## bare Si(100), with buckled dimers (p(2×2)), reaction ZrCl4 → ZrCl3* + Cl* (dissociative adsorption), 1.18 nm² cell
RPBE//r2SCAN+rVV10 results
remark: not checked against measurements
adsorption energy before reaction (negative if bound): -0.46 eV
reaction energy (from the separated reactants to the product): -0.67 eV
reaction energy (from the separated reactants to the product, at the best site found): -1.00 eV

## diamond(111), with one H on each top C atom, etch step (*C)3CH + H2O(g) → (*C)3C(OH) + H2(g) (H2O replacing H), A = 0.88 nm² per surface cell
transition-state theory on RPBE//r2SCAN+rVV10 results
remark: r2SCAN+rVV10 missed its lab check on barriers
log10 of the rate of crossing the barrier in s⁻¹ (from the gas at 1 Torr, per free site, 25 °C): -60.4
log10 of the rate of crossing the barrier in s⁻¹ (from the gas at 1 Torr, per free site, 250 °C): -32.4
log10 of the rate of crossing the barrier in s⁻¹ (from the gas at 1 Torr, per free site, 600 °C): -17.2

## interstitial H in amorphous In-Ga-Zn-O with an In:Ga:Zn atomic ratio of 4:2:3, averaged over samples
DD-PBE0 + transition-state theory with r2SCAN prefactors results
remark: a learned potential made the glass; the activation energy is too high, to judge by measurements
log10 of the defect's diffusivity in cm²/s (charge +1, at 100 °C): -20.2
log10 of the defect's diffusivity in cm²/s (charge +1, at 200 °C): -16.1
log10 of the defect's diffusivity in cm²/s (charge +1, at 300 °C): -13.4
log10 of the defect's diffusivity in cm²/s (charge +1, at 400 °C): -11.5

## low-density a-InGaZnO₄ (ρ = 5.24 g/cm³), O atom (bonded to 2 Ga and 1 Zn; to 2 Ga and 2 Zn without the defect; 2.70 Å from the defect) at an O vacancy holding two H (charge 0; as two H on metals; the missing O was bonded to 2 Ga and 1 Zn; nearest metals Ga at 1.7 Å, Ga at 1.9 Å, Zn at 3.4 Å, In at 3.9 Å and Ga at 4.1 Å)
LAK on r2SCAN geometries results
remark: such values missed their lab check; a learned potential made the glass
quadrupole coupling C_Q of ¹⁷O: -4.14 MHz

## Cs in Fm-3m, r2SCAN structure
r2SCAN + spin-orbit coupling results
ballistic conductance per area (across the (001) plane): 0.236 ×10¹⁵ S/m²
ballistic conductance per area (across the (110) plane): 0.241 ×10¹⁵ S/m²
ballistic conductance per area (across the (111) plane): 0.234 ×10¹⁵ S/m²

## MgO in Fm-3m, #225, point defect Pt(Mg)
r2SCAN with HSE06 band edges results
remark: spin-orbit coupling matters here, and is left out; less sure for a partly filled d or f shell; the host's gap may be too narrow
transition level above valence band (-1/-2): 5.51 eV
transition level below conduction band (-1/-2): 1.03 eV

## dissociation of adsorbed AlH₃F into adsorbed AlH₂F and H on the Al/Rh-terminated RhAl(110) surface
r2SCAN+rVV10//rev-vdW-DF2 results
remark: the same calculation in rev-vdW-DF2 missed its lab check
activation barrier from the adsorbed reactant: 0.07 eV

## V interstitial in a-SiO₂, charge q = +3, E_F − E_VBM = E_g/2, mean of the per-cell minimum-energy sites
PBEsol on r2SCAN geometries results
remark: not checked against measurements; a learned potential made the glass
solution energy (against bulk V): 5.83 eV
solution energy (against a free V atom): -0.15 eV

## Ca interstitial in a-Al₂O₃, E_F = E_g/2 above the VBM
DD-PBE0 on r2SCAN geometries results
remark: not checked against measurements; a learned potential made the glass
most stable charge state: 2 e

## gas-phase reaction Ta(NtBu)F3 → Ta(NtBu)F2 + F
PBE0-D3(BJ) results
bond dissociation enthalpy at 298 K: 611.6 kJ/mol
reaction entropy at 298 K and 1 bar: 165 J/(mol K)

## Mo2As3 in C2/m, r2SCAN structure, axes b < c < a
r2SCAN + Boltzmann transport with a constant mean free path results
remark: this method missed its lab check; the bands' parts of the mean Hall coefficient nearly cancel, so unequal scattering could change even its sign; so anisotropic that a polycrystal's value can lie far from the mean
apparent carrier density from the size of the mean Hall coefficient at 295 K: 1.53 ×10²² cm⁻³
Hall mobility at 295 K per nm of mean free path: 1.20 cm²/(V s)

## I⁻ formation from gaseous SiFI₂ by electron-induced ion-pair dissociation, leaving SiFI⁺
ωB97M-V//ωB97X-D3(BJ) results
remark: not checked against measurements
thermochemical threshold energy at 0 K: 7.74 eV

## monoclinic HfO₂, (Lu(Hf)–C(O)) defect complex, charge +3, at a 3-fold site of O, C1 symmetry, local vibrational mode: the highest of 3
r2SCAN results
remark: its lab check passed, but had no case like this; the structure may be metastable in r2SCAN
isotope shift of the harmonic wavenumber (¹³C in place of ¹²C at the defect's C): -31.4 cm-1
isotope shift of the harmonic wavenumber (¹⁸O in place of ¹⁶O at an O 1.31 Å from the defect's C): -19.7 cm-1

## gas-phase dissociation HfCl4(PMe3) → HfCl3(PMe3) + Cl
r2SCAN-D4//ωB97X-D3(BJ) results
remark: not checked against measurements
bond dissociation energy at 0 K: 5.06 eV

## gas-phase SbClBr fragmenting into SbBr and atomic chlorine
B2GP-PLYP-D3(BJ)//ωB97X-D3(BJ) results
remark: not checked against measurements
bond dissociation energy at 0 K: 3.14 eV

## amorphous indium gallium oxide with an atomic In:Ga ratio of 1:1, O atom (bonded to 2 In and 1 Ga; 3.04 Å from the defect) at interstitial H (charge +1; as a hydroxyl; nearest metals In at 2.7 Å, In at 2.7 Å, In at 2.7 Å, Ga at 3.0 Å and In at 3.3 Å)
r2SCAN results
remark: such values missed their lab check; a learned potential made the glass
quadrupole coupling C_Q of ¹⁷O: 5.86 MHz
field-gradient asymmetry η: 0.82